formula  functional  remark  migration barrier in the easiest direction minus the bulk's [eV]  migration barrier in the easiest direction minus the bulk's, plus the segregation energy [eV]
diffusion of the pair of substitutional Si and a vacancy on Ta sites along the (11-22) twin boundary in WC-type TaN  DFT-PBEsol  not checked against measurements; not relaxed in its magnetic state  -1.01  -4.22